Computed values

According to r²SCAN+rVV10, a neutral Sb atom on N's site in AlN(10-10) surface without adsorbates (slab model with a 1.23 nm² lateral cell) (remark: includes a rearrangement of the surface) has a QTAIM charge of the Sb atom in the top atomic layer of -1.90 e, a third-layer Sb Bader charge of -2.18 e and a Bader charge of the Sb atom in the fourth atomic layer of -2.16 e.